Ga$_{5}$InTeS$_{5}$ (No. 8) | rev-vdW-DF2 | electron effective mass 0.17 electron masses
MgS$_{2}$ (No. 205), (001) slab, 6.1 Å thick layer | r²SCAN | theoretical band gap 2.78 eV
NiPtW (No. 107), (100) slab, 4.1 Å thick layer | GGA-PBEsol | surface energy 2.97 J/m²
Fe4Pt (I4/m), Zn substituting for Pt, 1 in 5 | r²SCAN+rVV10 (remark: doubtful: it includes the strain energy of another functional's geometry) | substitution energy 0.74 eV
Sn$_{3}$GaPd$_{2}$Sc$_{6}$ (No. 107) | GGA-PBEsol | density of states within about 0.4 eV of the Fermi level 0.798 states/eV per atom | shear modulus (Hill average) 30.29 GPa | Young's modulus (Hill average) 81.21 GPa | highest zone-centre vibration of the computed cell 246.7 cm⁻¹ | energy of mixing from Sc3PdGa2 and Sc3PdSn2 in the P4/mmm structure 11.52 meV/atom | Poisson's ratio (Hill average) 0.341
Nb$_{6}$Ta (No. 139), (100) slab, 6.5 Å thick layer | HSE06 (remark: doubtful: the cells may differ in a second way, such as a distortion that only some of them made, so their differences needn't come from the stated change) | work function 3.62 eV
Sc2HfN3 (P-3m1) | GGA-PBEsol | density of states within about 0.4 eV of the Fermi level 0.174 states/eV per atom
Al$_{3}$Ga$_{3}$Nb$_{2}$ (No. 115), neutral Ga$_\text{Al}$ (next to 4 Al, 4 Ga and 4 Nb), supercell size: 32 atoms, reference: pure elements | rSCAN (remark: doubtful: it includes the strain energy of another functional's geometry) | formation energy 0.29 eV
Zn$_{4}$TiZr (No. 216), neutral v$_\text{Zr}$, supercell size: 24 atoms, reference: pure elements | r²SCAN | formation energy 2.90 eV
YCaCu$_{2}$NaS$_{4}$ (No. 111) | GGA-PBEsol | electron effective mass 0.33 electron masses
NbRb$_{2}$Cl$_{6}$ (No. 225), (111) slab, 23.0 Å thick layer | rMS-RPBEl | density of states within about 0.2 eV of the Fermi level 1.266 states/eV per atom
LaY2Pd9 (P4/mmm) | r²SCAN+SOC | density of states within about 0.4 eV of the Fermi level 0.406 states/eV per atom
TlCaSbCl$_{6}$ (No. 149), (11$\bar{2}$0) slab, 7.0 Å thick layer | GGA-PBEsol | theoretical band gap 3.12 eV
In$_{3}$CuIr$_{2}$Mg$_{3}$ (No. 189), (10$\bar{1}$0) slab, 6.6 Å thick layer | r²SCAN | theoretical band gap 0.00 eV
ScTe (No. 194), (11$\bar{2}$0) slab, 4.1 Å thick layer | GGA-PBEsol | surface energy 0.58 J/m²
SnCoHf$_{2}$ (No. 11), (100) slab, 10.9 Å thick layer | HSE06 | density of states within about 0.2 eV of the Fermi level 0.507 states/eV per atom
Al$_{6}$CuTa (No. 123), neutral Al$_\text{Ta}$, supercell size: 32 atoms, reference: pure elements | GGA-PBEsol | formation energy 0.63 eV
SrAg2Al3 (P6/mmm), Zn substituting for Ag, 1 in 12 | OFR2 (remark: doubtful: it includes the strain energy of another functional's geometry) | substitution energy 0.14 eV
rock-salt PbS | PET-OMat-S (machine-learned potential) | bulk modulus 49 GPa; vs expt.: bulk modulus = 62 GPa (cubic, 293 K, polycrystal average from single-crystal data)
TiHfP (No. 157), neutral v$_\text{P}$ (next to 6 Hf and 3 Ti), 27 atoms per supercell | r²SCAN | density of states within about 0.4 eV of the Fermi level 0.654 states/eV per atom
ScHfRuCo (F-43m), (110) surface, 4.4 Å film | r²SCAN | mean distance to the nearest neighbour 2.546 Å | distance between the film's outermost nuclei 2.509 Å | shortest distance between two atoms 2.513 Å
La$_{2}$Mg$_{6}$Ge$_{3}$ (No. 189) | PET-OMAD-S (machine-learned potential) | formation energy -0.40 eV per atom
AlPd$_{6}$Mo (No. 123), Ta$_\text{Mo}$, 1/4 substitution | r²SCAN+rVV10 | substitution energy -2.09 eV
YScC3N6 (Cm) | BLYP (remark: doubtful) | hole mass (harmonic mean over directions) 1.377 m_e